Computed values

Within r2SCAN, Ca2MgPt2 (Immm) is found to have a K_0 of 75 GPa.
Within r2SCAN, SrCa2Ga2Si2 (Immm) is found to have a K_0 of 54 GPa.
Within r²SCAN+U, CsFeP2O7 (P21/c) is found to have a K_0 of 62 GPa.
C6H12CuN2O8 (Fdd2) was studied in r²SCAN+rVV10, where its K_0 equals 28 GPa.